Fe5 Pt4 Rh1 (Pmmm)
functional: r2SCAN meta-GGA
ρλ along the worst axis: 38.5 ×10⁻¹⁶ Ω m²

C2 In1 Sn1 Ti4 (P-6m2)
functional: r2SCAN meta-GGA
bulk modulus B0: 142 GPa